First-principles data

Task: estimate the DFT (PBEsol) result for GdGa3O6 (space group R3) (+2.4% uniaxial strain along [0001], other dimensions held).
Answer: magnetic moment per atom 0.70 μB per atom

Q: What does BLYP give for Ca3MgO (space group Pm-3m)?
A: The density of states within about 0.2 eV of the Fermi energy is 0.622 states/eV per atom.

Q: What does TM give for Ni4SnSiO8 (space group F-43m)?
A: The largest local spin magnetic moment μ_spin is 1.624 μ_B.

Task: estimate the r2SCAN meta-GGA result for orthorhombic HfIrCu (space group Cmcm) (+0.8% biaxial strain in the (010) plane).
Answer: largest Ir–ligand distance in the first coordination shell 3.116 Å and strain along the (010) plane normal -0.911 %

Q: What does HSE06+D3 give for triclinic C2BrNO (space group P-1)?
A: The computed bandgap is 4.57 eV.

Task: estimate the DFT (PBEsol) result for monoclinic In4AlAsN2Sb2 (space group Cm).
Answer: volume per atom 22.9 Å³ per atom

Task: estimate the r2SCAN meta-GGA result for orthorhombic Ca4RuIr3Ga2Si2 (space group Fmm2).
Answer: ΔH_f -0.75 eV atom⁻¹

Task: estimate the DSH result for rhombohedral TaO2H (space group R3m).
Answer: computed direct band gap 5.901 eV